With r²SCAN, we obtain for scandium indium nitride (Sc4In3N7) (No. 166) (R-3m-type order, 29% pairs of dissimilar atoms) (remark: doubtful: it includes the strain energy of another functional's geometry) a total energy with respect to the R-3m configuration with 14% unlike-atom pairs of 7.468 meV atom⁻¹.